{"compound": "Sc2In2Al3N7", "space_group": "Cm", "method": "PET-MAD-S 1.6+D3(BJ) (machine-learned potential)", "heat of formation [eV per atom]": -1.19}
{"compound": "Sc2Cu4Al5Ga", "space_group": "Cmmm", "method": "r²SCAN", "heat of formation [eV per atom]": -0.38}
{"compound": "Y4RuCu3", "space_group": "P4/mmm", "method": "DFT-LDA", "remark": "doubtful: it includes the strain energy of another functional's geometry", "heat of formation [eV per atom]": -0.21}
{"compound": "AgHg2GaSeS3", "space_group": "Cm", "method": "PET-OMat-S (machine-learned potential)", "heat of formation [eV per atom]": -0.32}